DFT results

With r2SCAN+rVV10, we obtain for BaC2O4·2H2O [P21/c] an electron mass (along c) of 2.0 m_e and an electron mass (along b) of 10 m_e.

With r2SCAN, we obtain for tetragonal Ca2TiO4 [I4/mmm] an electron mass (in the ab plane) of 0.43 m_e.

Calculations on hexagonal cesium copper trichloride (CsCuCl3) [P6122] with r2SCAN+rVV10 yield an electron mass (in the ab plane) of 21 m_e and an electron mass (along c) of 11 m_e.

Calculations on monoclinic HgAuBr4 [C2/c] with r2SCAN+rVV10 yield an electron mass (along b) of 1.8 m_e and an electron mass (along a) of 3.0 m_e.

Calculations on LaSAt [R-3m] with r2SCAN+rVV10 yield an electron mass (in the ab plane) of 0.94 m_e and an electron mass (along c) of 15 m_e.

With r2SCAN+rVV10, we obtain for BaSr2Al2As4 [C2/m] an electron mass (along b) of 0.14 m_e, an electron mass (at 20° from [10−1]) of 0.88 m_e and an electron mass (at 20° from [101]) of 1.6 m_e.

With r2SCAN+U+rVV10, we obtain for triclinic WBr3Cl [P-1] an electron mass (along a) of 1.7 m_e and an electron mass (at 16° from the normal to the ab plane) of 42 m_e.

With r2SCAN+U, we obtain for Cu3V2F12·12H2O [P-1] an electron mass (at 9° from [1−10]) of 43 m_e.

With r2SCAN, we obtain for orthorhombic AlCm3S6 [Cmc21] an electron mass (along a) of 0.76 m_e, an electron mass (along c) of 11 m_e and an electron mass (along b) of 19 m_e.

Calculations on monoclinic Y6O5F8 [P21/c] with r2SCAN yield an electron mass (along a) of 1.9 m_e, an electron mass (along b) of 2.0 m_e and an electron mass (along c) of 5.3 m_e.

Calculations on monoclinic Li3ZrV2Se6 [C2/m] with r2SCAN yield an electron mass (along b) of 18 m_e and an electron mass (at 4° from a) of 18 m_e.

Calculations on monoclinic Ag5Cu3HP4O16 [C2/c] with r2SCAN yield an electron mass (along b) of 5.7 m_e.